Computed values

| Compound | Symmetry | Case | Functional | Remark | Result |
|---|---|---|---|---|---|
| TiNi<sub>5</sub>Cu<sub>2</sub>(100) surface | I4/mmm | thickness t = 9.0 Å | r2SCAN | - | surface energy 2.37 J/m² |
| PdAu<sub>3</sub>In | C2/c | Cd<sub>In</sub> center, 1/6 substitution | r2SCAN | - | lattice constant a 4.084 Å; lattice constant b 21.45 Å; lattice constant c 3.989 Å; mean distance from the doped site to its 12 nearest neighbours 2.914 Å; change in volume per atom -0.203 % |
| Sr<sub>2</sub>CrTaO<sub>6</sub> | I4/m | - | PBEsol | not the ground state | largest spin moment on one atom 2.382 μB |
| FrAg2CuTe2 | C2/m | - | LAK | - | computed band gap 1.90 eV |